Crystal & Symmetry & Case & Functional & Remark & Result \\
\hline
Fe$_4$C & Pm-3m & spins alternating (111) planes & DFT-LDA & doubtful & density 8.167 g/cm3; mean nearest-neighbor separation 1.966 Å \\
ZrSn2S6 & C2/m & - & GW (G0W0@PBE) & - & calculated bandgap 1.52 eV \\
Zr3HfO8 & Pmm2 & +3% uniaxial strain along [001] & GGA-PBEsol & - & electron band mass 0.86 m_0 \\
Y$_2$GeSiO$_7$ & Cm & +1% biaxial strain in the (010) plane, other dimensions held & GGA-PBE & - & energy difference ΔE with respect to the unstrained lattice 2.358 meV per atom; mean in-plane normal stress in the tension-positive convention 3.002 GPa \\
TaWMo$_2$P$_4$ & Cm & +1% biaxial strain in the (100) plane & GGA-PBE & - & volume per atom 15.1 A^3/atom \\
ordered Mg$_{0.5}$Zn$_{0.5}$S$_{0.5}$Se$_{0.5}$ & P3m1 & at 3 GPa & rev-vdW-DF2 & - & electron band mass 0.18 m_0 \\
NbZrSi$_2$O$_8$ & I-4m2 & +3% biaxial strain in the (110) plane & GGA-PBEsol & - & volume per atom 10.9 A^3/atom \\
PtHgIn & P3m1 & - & GGA-PBEsol & - & volume per atom 21.6 A^3/atom \\